According to rev-vdW-DF2, CF3/H(1 ML, fcc)/Ru(0001) (coverage 0.99 per nm², intact) (remark: at best metastable, as a reacted form is lower in r2SCAN+rVV10) has a shortest bond from adsorbate C to surface Ru of 2.17 Å.